Computed values

| formula | case | theory | remark | shift of the vacuum level by the adsorbate (relative to the adsorbate-free surface) [eV] |
|---|---|---|---|---|
| dehydrated a-SiO₂ (strained, exposed Si sites, 1.4 free OH nm⁻²) | adsorbed product of the step O-H* + SiMe3(NMe2) → O-SiMe3* + HNMe2, coverage 0.69 per nm² | r2SCAN on r2SCAN+rVV10 geometries | one small patch, and a learned potential made the glass; the surface is metastable, as it has a lower form; the product may have lower forms | -0.22 |